First-principles data

an adlayer of CH3CH(CH2)CH3 on Al/Cu-terminated η2-CuAl(001) (axes b < c < a), 1.23 nm² cell by rev-vdW-DF2 (remark: not checked against measurements) → average formation energy per adsorbed species at 5.7 per square nanometre, relative to CH$_4$ and H$_2$ in the gas phase 2.43 eV
adlayer of atomic Zr on Al-terminated D023-ZrAl$_3$(110), 1.47 nm² cell by RPBE//rev-vdW-DF2 (remark: not checked against measurements) → adsorbate formation energy averaged over the layer, 0.7 nm⁻², taking Zr(s) as the zero of energy for Zr 0.34 eV, adsorbate formation energy averaged over the layer, 9.5 nm⁻², taking Zr(s) as the zero of energy for Zr 0.04 eV, adsorbate formation energy averaged over the layer, 10.9 nm⁻², taking Zr(s) as the zero of energy for Zr 0.05 eV, adsorbate formation energy averaged over the layer, 13.6 nm⁻², taking Zr(s) as the zero of energy for Zr 0.08 eV, adsorbate formation energy averaged over the layer, 16.3 nm⁻², taking Zr(s) as the zero of energy for Zr 0.18 eV
adlayer of RhCp on Rh(100), 1.82 nm² cell by optB88-vdW//rev-vdW-DF2 (remark: not checked against measurements; at best metastable in rev-vdW-DF2) → adlayer formation energy per adsorbate at 4.4/nm², with bulk Rh, gaseous CH$_4$ and gaseous H$_2$ as reference states 4.89 eV
adlayer of Me-amd on Al/Ru-terminated RuAl(110), 1.77 nm² cell, Me-amd: N,N'-dimethylacetamidinate by rev-vdW-DF2 (remark: not checked against measurements) → ΔE$_f$ per adsorbate at θ = 0.6 nm⁻² (ref. CH$_4$(g), NH$_3$(g), H$_2$(g)) 2.79 eV, ΔE$_f$ per adsorbate at θ = 1.1 nm⁻² (ref. CH$_4$(g), NH$_3$(g), H$_2$(g)) 2.72 eV, ΔE$_f$ per adsorbate at θ = 1.7 nm⁻² (ref. CH$_4$(g), NH$_3$(g), H$_2$(g)) 2.68 eV, ΔE$_f$ per adsorbate at θ = 2.3 nm⁻² (ref. CH$_4$(g), NH$_3$(g), H$_2$(g)) 2.74 eV, ΔE$_f$ per adsorbate at θ = 2.8 nm⁻² (ref. CH$_4$(g), NH$_3$(g), H$_2$(g)) 2.80 eV, ΔE$_f$ per adsorbate at θ = 3.4 nm⁻² (ref. CH$_4$(g), NH$_3$(g), H$_2$(g)) 2.94 eV